MgCdO2 (space group Pmmn), (100) facet, 9.4 Å film by DFT-PBEsol => CBM depth below vacuum 4.42 eV
RbNaCdO2 (space group C2/c) by DFT-HSE06 => calculated E_g 2.56 eV
In2NAs (space group Pmc21), (110) facet, 13.5 Å film by DFT-HSE06 => ionization potential (IP) 5.35 eV
YbPdPb (space group P-62m), substitutional zirconium on the ytterbium site, 1 in 9 by OFR2 (remark: doubtful) => density of states N(E) averaged over approximately E_F ± 0.4 eV 0.469 states/eV per atom
ZrCoNiZn (space group F-43m), (110) surface, 6.3 Å film by DFT-HSE06 => electron work function 4.05 eV
AgBC4P3N (space group R3m) by DFT-r2SCAN (remark: doubtful) => m_e* 1.90 m_e
MgZn5S5Se (space group P3m1), substitutional phosphorus on the selenium site, 1 in 4 by DFT-HSE06 => calculated energy separation between the highest filled and lowest empty states 0.000 eV
InNbO3, neutral indium vacancy in a sheet, 30-atom cell by DFT-r2SCAN => net μ_spin per cell 1 μB
Rh5Zn4Si (space group P4/mmm), (101) surface, 8.7 Å film by r2SCAN+D3(BJ) => electron work function 4.15 eV
Cs2ThI6 (space group P-3m1), (10-10) facet, 7.2 Å film by DFT-HSE06 => calculated E_g 4.16 eV
RbMgSb (space group P4/nmm) by DFT-PBEsol (remark: without LO-TO splitting) => highest Γ-point phonon frequency 259 1/cm
CdHg2Zn2Te5 (space group R3m) by mBEEF (remark: doubtful: the gap is so narrow that the bands may be inverted) => m_e* 0.03 m_e